First-principles data

Calculations on In4NAs3 (Pmm2, No. 25) (biaxially strained by +0.75% in the (001) plane) with DFT-PBEsol yield a density of states within about 0.2 eV of the Fermi energy of 0.047 states/eV per atom, a total energy per atom referenced to zero strain of 0.571 meV atom⁻¹ and a mean biaxial stress (tension positive) of 0.559 GPa. With DFT (r2SCAN), we obtain for Mg2Pb3Se3S2 (Imm2, No. 44) (uniaxial strain ∥ [100]: -1.5%) a harmonic average of the effective mass of holes over crystal directions of 0.307 m0, a total energy per atom referenced to zero strain of 1.437 meV atom⁻¹ and an axial stress under uniaxial loading (tensile positive) of -1.206 GPa. With DFT-PBEsol, we obtain for TaCo (P2_1/m, No. 11) (remark: doubtful: it relaxed to a cell whose proportions differ from the given one's by over 8%) a formation energy of -0.3 eV per atom. With BLYP, we obtain for CsAgCdSe2 (I-4m2, No. 119) a formation energy of -0.8 eV per atom. Calculations on RbAg3I6 (Cmmm, No. 65) (at p = 6 GPa) with hybrid DFT (HSE06) yield a calculated bandgap of 0.0 eV. Calculations on ordered Zr0.75Ti0.25S0.5Se1.5 (C2/m, No. 12) with r2SCAN+D3(BJ) yield a calculated E_g (direct) of 0.346 eV. Calculations on orthorhombic cesium lead bromide (Pnma, No. 62) with DFT (r2SCAN) yield a conduction-band effective mass of 0.71 m0. Calculations on V4FeZn (P4/mmm, No. 123) with MACE-MPA-0 (machine-learned potential) yield a cell volume per atom of 13 Å3/atom. Calculations on ordered NbS0.5Se1.5 (P3m1, No. 156) with r2SCAN+D3(BJ) yield an elastic stiffness coefficient c33 of 53.06 GPa, an elastic stiffness coefficient c44 of 6.54 GPa and a polycrystalline Poisson's ratio ν (Hill average) of 0.298. With DFT (r2SCAN), we obtain for magnesium orthostannate (C2/m, No. 12) a cell volume per atom of 11 Å3/atom. With hybrid DFT (HSE06), we obtain for SnSTe (Pm, No. 6) (Pm ordering, 43% unlike pairs) (remark: doubtful: it includes the strain energy of another functional's geometry) a formation energy of -0.2 eV per atom. Calculations on Mo4Co3Ni3 (P3m1, No. 156) with DFT-PBEsol yield a formation energy of 0.2 eV per atom.